Simulation summary

Q: What does DFT-PBEsol give for interfacial diffusion of W at the Mo(110)/TaN(0001) coincidence interface with Ta-terminated WC-type TaN (periodic interface cell with 15:14 surface cells, 0.4° between the lattices, TaN strain 1.4% × -0.7%) (remark: the same calculation in r2SCAN missed its lab check; an idealized interface)?
A: The migration energy of the W–vacancy pair on Mo sites along [-111] is 1.75 eV and the migration energy of the W–vacancy pair on Mo sites along [1-12] is 1.43 eV.